First-principles data

Crystal; Symmetry; System; Functional; Remark; Result; measured
NbRuNiAl; No. 216; (110) surface, thickness t = 6.4 Å; HSE06; -; density of states within about 0.2 eV of the Fermi level 0.415 states/eV per atom; -
Sn3S4Se2; -; sheet; HSE06; doubtful; ionization energy 6.9 eV; -
Nb5W2; I4/mmm; (100) surface, 4.8 Å film; PBEsol; -; density of states within about 0.2 eV of the Fermi level 0.880 states/eV per atom; -
La2Cu3Ga4Ge; P-4m2; neutral Ge-on-Cu antisite (4-fold site), 40-atom cell; LDA; -; density of states within about 0.4 eV of the Fermi level 0.364 states/eV per atom; -
PbHg3Se4; No. 31; -; vdW-DF2; -; electron effective mass 0.94 electron masses; -
YGeBi; No. 63; (001) surface, thickness t = 12.4 Å; HSE06; -; work function 3.7 eV; -
LaMn7O12; Im-3; Co substituting for Mn (4-fold site), 1 in 14; r2SCAN; -; "lattice constant a 7.439 Å; mean distance from the doped site to its 4 nearest neighbours 1.998 Å; change in volume per atom -0.733 %"; -
Mo2Ir5Pt; No. 38; -; r2SCAN; -; "lattice constant a 4.406 Å; lattice constant b 5.525 Å; lattice constant c 9.537 Å"; -
AcOH; No. 216; (110) surface, thickness t = 4.1 Å; HSE06; -; calculated band gap 4.0 eV; -
Ga4PSb3; No. 215; -; r2SCAN; -; calculated band gap 0.2 eV; -
ThSi2-type YSi2; I41/amd; -; HSE06; -; calculated band gap 0.0 eV; YSi2 (phase not stated): band gap 0 eV (metallic, no gap)
SrAg3Ga2; No. 12; (110) surface, thickness t = 8.2 Å; r²SCAN+D4; -; work function 3.3 eV; -
SrPuO4; No. 166; S(O) (4-fold site), on 1 of 16 sublattice sites; PBEsol; doubtful; "density of states within about 0.4 eV of the Fermi level 0.650 states/eV per atom; spin polarisation near the Fermi level 99.93 %"; -
HgZn2S3; -; (11-20)-oriented film, about 8 Å thick, orientation given in the ordered crystal's axes, with tellurium in place of the outermost sulfur; TASK; -; calculated band gap 2.7 eV; -
pyrite-type SnO2; Pa-3; -; PBEsol; -; median energy of the optical transitions 6.914 eV; -
Hf10Ga6N; No. 162; -; MACE-MPA-0 (machine-learned potential); without LO-TO splitting; highest zone-center phonon 340 cm⁻¹; -
B2 NiAl; -; Ru(Ni), on 1 of 16 sublattice sites; LDA; -; density of states within about 0.4 eV of the Fermi level 0.438 states/eV per atom; -
RaSnF6; No. 148; -; HSE06; -; "lattice constant a 7.660 Å; lattice constant c 7.615 Å"; -
BaNbRhO6; No. 149; (11-20) surface, thickness t = 7.9 Å; HISS; -; magnetic moment 0.1 μB per atom; -
RuPt4Cu2Al; No. 123; Al(Cu)^0 (next to 4 Al and 8 Pt), 32-atom host supercell; SOGGA; -; density of states within about 0.4 eV of the Fermi level 0.951 states/eV per atom; -
ZrNbTe4; No. 12; two-dimensional structure, 1 layer thick; rev-vdW-DF2; -; density of states within about 0.2 eV of the Fermi level 0.586 states/eV per atom; -
LaTeO4F; No. 12; -; SevenNet-0 (machine-learned potential); -; volume 19 Å³ per atom; -
TiTaRu2; No. 65; -; r2SCAN; -; "lattice constant a 6.250 Å; lattice constant b 18.63 Å; lattice constant c 3.102 Å"; -
Ca2NbN3; Cmc21; neutral Ca vacancy, 36-atom cell; r²SCAN+rVV10; -; "calculated widest gap near the Fermi level 2.634 eV; calculated gap between filled and empty levels 0.000 eV"; -
Bi2O3; Pbcn; (010) surface, 10.4 Å film; r²SCAN+D4; doubtful: it includes the strain energy of another functional's geometry; surface energy 0.4 J/m²; -
Ti3VC3; No. 63; (001) surface, thickness t = 8.6 Å; LDA; -; density of states within about 0.2 eV of the Fermi level 0.472 states/eV per atom; -
RhNi4; No. 87; (100) surface, thickness t = 8.4 Å; r2SCAN; -; magnetic moment 0.9 μB per atom; -
Ba2MgAl3Ge4; No. 21; Pb(Al) (5-fold site), on 1 of 9 sublattice sites; SOGGA; -; density of states within about 0.4 eV of the Fermi level 0.336 states/eV per atom; -
Ga2S2Te; No. 166; two-dimensional structure, 1 layer thick; r²SCAN+D3(BJ); -; cleavage energy 0.3 J/m²; -
CuZn3Ga; Cmcm; (010) surface, 11.5 Å film; r2SCAN; -; surface energy 1.0 J/m²; -
PtZn7; Fm-3m; Pd substituting for Pt, 25% Pd; r²SCAN+SOC; -; density of states within about 0.4 eV of the Fermi level 0.233 states/eV per atom; -
NiGaSn; No. 216; V(Ni)^0, 24-atom host supercell; r²SCAN+rVV10; -; density of states within about 0.4 eV of the Fermi level 0.346 states/eV per atom; -